Computed values

Q: What does r2SCAN give for RuZn3 (I4/mmm)?
A: The net magnetization is 0.00 Bohr magnetons per atom.